Task: estimate the r2SCAN result for CoNiCu3 (space group I4mm).
Answer: formation energy 0.04 eV atom⁻¹

Task: estimate the r2SCAN result for a Mg substitutional on Zn in Zn2SiO4-II (1 in every 8 substituted).
Answer: substitution energy E_sub -2.79 eV